According to r²SCAN+rVV10, iron tetrachloride (P2/m) has a magnetic moment of 0.00 μB per atom.
According to DFT (r2SCAN), Hf2NiBe (Amm2) has a magnetic moment of 0.00 μB per atom.
According to DFT (r2SCAN), CoVO(PO4) (C2/c) has a magnetic moment of 0.12 μB per atom.
According to DFT (r2SCAN), LaPtZn2 (Cmcm) has a magnetic moment of 0.00 μB per atom.
According to DFT (r2SCAN), GdMg5 (F-43m) has a magnetic moment of 0.00 μB per atom.
According to DFT (r2SCAN), TcAlB (Cmcm) has a magnetic moment of 0.00 μB per atom.
According to r²SCAN+rVV10, beryllium carbonate (R3c) has a magnetic moment of 0.00 μB per atom.
According to DFT-PBE, Y3Mg4Ga4 (Immm) has a magnetic moment of 0.00 μB per atom.